Computed values

1. complex of one oxygen vacancy and one added hydrogen atom near the boundary between an amorphous Al2O3 film and bixbyite-phase In2O3(001), 7.3 Å deep in bixbyite-phase In2O3, relative to interface 1: HISS (remark: one site in one model; the passivant doesn't stay bonded at the defect; its depth differs with its charge; not checked against measurements) binding energy with respect to free atomic hydrogen (positive if bound) for E_F at the valence band edge of bixbyite-type In2O3 5.63 eV, binding energy relative to an isolated H atom with the Fermi level at midgap of bixbyite In2O3 (positive = bound) 3.86 eV
2. SiO2 on (001) silicon (model 3), Si dangling bond (backed by three Si, a model of the Pb1 centre) with added H near the interface, 1.1 Å from interface 1 on the Si side: hybrid DFT (HSE06) (remark: one site in one model; a lower structure may be missing; this method missed its lab check) binding energy E_b referenced to an isolated H atom, positive for a bound state, with the defect charge unchanged at 0 3.31 eV, E_bind (isolated H atom reference, E_F = E_VBM(Si), > 0 if bound) 3.19 eV, dissociation energy to release a free H atom with the Fermi level at midgap of Si (positive if bound) 3.31 eV, hydrogen binding energy referenced to the free atom for a Fermi level at the silicon conduction band edge (positive when bound) 3.27 eV
3. V_O + H near the interface of a-HfO2 on a-InGa3Zn2O8, depth in a-InGa3Zn2O8 = 0.7 Å, relative to interface 2: HISS (remark: one site in one model; a lower structure may be missing; the passivant doesn't stay bonded at the defect; a nearby site is lower; a lower state of another sort isn't counted; includes a wider rearrangement of the stack; its depth differs with its charge; not checked against measurements) E_b(H) at E_F = E_V of a-InGa3Zn2O8 (vs. free H atom, E_b > 0 means bound) 5.83 eV, detachment energy of hydrogen as a free atom when the Fermi level lies at midgap of amorphous InGa3Zn2O8 3.93 eV
4. V_O + H near the interface of a-SiO2 on a-InGaZnO4, depth in a-SiO2 = 1.6 Å, relative to interface 1: hybrid DFT (HSE06) (remark: one site in one model; the passivant doesn't stay bonded at the defect; an unsure charge correction; not checked against measurements) E_b(H) at E_F = E_V of a-InGaZnO4 (vs. free H atom, E_b > 0 means bound) 4.74 eV, detachment energy of hydrogen as a free atom when the Fermi level lies at midgap of amorphous InGaZnO4 3.42 eV, energy required to remove the H atom to a free atom, with the Fermi level at the CBM of amorphous InGaZnO4 2.11 eV
5. near-interface Ga vacancy with added H in an amorphous Al2O3/amorphous InGa3Zn2O8 stack, depth in a-InGa3Zn2O8 = 2.2 Å, relative to interface 1: HISS (remark: one site in one model; not checked against measurements) binding energy E_b referenced to an isolated H atom, positive for a bound state, with the defect charge unchanged at +2 5.12 eV, E_b(H) at E_F = E_V of a-InGa3Zn2O8 (vs. free H atom, E_b > 0 means bound) 5.12 eV